First-principles data

Compound  Case  Functional  Remark  Result
a free-standing (010) film of 6 cation layers cut from monoclinic (P21/c) ZrO2  at +1.5% biaxial strain, bare  HSE06 on r2SCAN+rVV10 geometries  this method missed its lab check; the k-mesh can miss a band edge  ionisation energy (from the bulk band edge, mean of both faces) 8.78 eV
freestanding (110)-oriented monoclinic Hf0.5Zr0.5O2 (P21/c) thin film with a thickness of 8 cation layers  Hf/Zr/Hf/Zr plane sequence, 1 substitutional NH on O sites per side per 38 Å² cell  r2SCAN+rVV10  not checked against measurements; sensitive to the arrangement of H; the k-mesh can miss a band edge  ionisation energy (face with the higher vacuum level) 5.44 eV; ionisation energy (face with the lower vacuum level) 5.39 eV; electron affinity (face with the higher vacuum level) 1.57 eV; electron affinity (face with the lower vacuum level) 1.52 eV; calculated band gap (counting any surface states) 3.87 eV
t-HfO2 (112) slab in vacuum (P42/nmc, 8 cation layers)  1 adsorbed HF per face per 36 Å² surface unit cell, indices based on a 3.6 × 3.6 × 5.2 Å unit cell  r2SCAN+rVV10  not checked against measurements; it may have no barrier to the lower form; sensitive to the arrangement of H; only metastable; the k-mesh can miss a band edge  ionisation energy (mean of both faces) 8.34 eV; electron affinity (mean of both faces) 3.49 eV; calculated band gap (counting any surface states) 4.85 eV
freestanding (11-20)-oriented α-Ga2O3 (corundum structure, R-3c) film 7 cation layers thick  5.0 x 5.0 x 13.4 Å reference cell for hkl, uncovered surfaces  r2SCAN+rVV10  not checked against measurements; the k-mesh can miss a band edge  ionisation energy (mean of both faces) 7.43 eV; electron affinity (mean of both faces) 4.97 eV; calculated band gap (counting any surface states) 2.46 eV
I41/amd TiO2 (anatase) as a freestanding (112) slab 6 cation layers thick  relaxed in-plane lattice parameters, as-cut surface areas, clean surfaces  one-shot HSE06 on r2SCAN+rVV10 orbitals and geometries  this method missed its lab check; the k-mesh can miss a band edge  ionisation energy (from the bulk band edge, mean of both faces) 8.89 eV
substrate-free Hf0.5Zr0.5O2 film with a thickness of 6 cation layers, cut parallel to the (100) plane of the polar Pca21 crystal  polar axis c, Hf and Zr in alternate planes, 1×2 cell, bare, doped with 1 Ge for Hf per 51 Å² cell, dopants in the outermost cation layer at the face with the lower vacuum level before doping  r2SCAN+rVV10  not checked against measurements; the doped film is only metastable; the k-mesh can miss a band edge  ionisation energy (face with the higher vacuum level before doping) 7.59 eV; ionisation energy (face with the lower vacuum level before doping) 7.32 eV; electron affinity (face with the higher vacuum level before doping) 3.46 eV; electron affinity (face with the lower vacuum level before doping) 3.19 eV; calculated band gap (counting any surface states) 4.13 eV
cubic MgO (110) slab model (rock salt, Fm-3m, 10 cation layers, no substrate)  2×2 in-plane cell, uptake of 3 H2O per face per 50 Å²  one-shot HSE06 on r2SCAN+rVV10 orbitals and geometries  not checked against measurements; sensitive to the arrangement of H; the k-mesh can miss a band edge  ionisation energy (face with the higher vacuum level) 6.36 eV; ionisation energy (face with the lower vacuum level) 6.22 eV; electron affinity (face with the higher vacuum level) 1.20 eV; electron affinity (face with the lower vacuum level) 1.06 eV; calculated band gap (counting any surface states) 5.16 eV
freestanding (01-12)-oriented α-Al2O3 (corundum structure, R-3c) film 8 cation layers thick  2 adsorbed HF per face per 24 Å² surface unit cell, indices based on a 4.8 × 4.8 × 13.0 Å unit cell  one-shot HSE06 on r2SCAN+rVV10 orbitals and geometries  this method missed its lab check; sensitive to the arrangement of H; the k-mesh can miss a band edge  ionisation energy (from the bulk band edge, mean of both faces) 10.66 eV
freestanding AlN thin film with (11-20) orientation and 10 cation layers derived from the wurtzite structure (P63mc)  double-sided H2O adsorption, 3 per side per 27 Å² cell  r2SCAN+rVV10  not checked against measurements; sensitive to the arrangement of H; the k-mesh can miss a band edge  ionisation energy (mean of both faces) 5.64 eV; electron affinity (mean of both faces) 1.29 eV; calculated band gap (counting any surface states) 4.36 eV
freestanding (001)-oriented monoclinic HfO2 (P21/c) thin film with a thickness of 6 cation layers  2×1 cell, bare, doped with 2 La for Hf and 1 O vacancy per 53 Å² cell, dopants in the outermost cation layer  one-shot HSE06 on r2SCAN+rVV10 orbitals and geometries  not checked against measurements; includes a lasting rearrangement of the host; the k-mesh can miss a band edge  ionisation energy (face near the dopants) 6.35 eV; ionisation energy (far face) 8.16 eV; electron affinity (face near the dopants) 1.27 eV; electron affinity (far face) 3.09 eV; calculated band gap (counting any surface states) 5.08 eV